formula & system & method & remark & C_Q(¹⁷O) [MHz] \\
\hline
amorphous InGaZnO4 with a low mass density of 5.24 g cm⁻³ & O atom (bonded to 2 In and 2 Zn at 1.99 to 2.26 Å), defect-free, quenched sample 1 & LAK on r²SCAN geometries & such values missed their lab check; a learned potential made the glass & -1.46 \\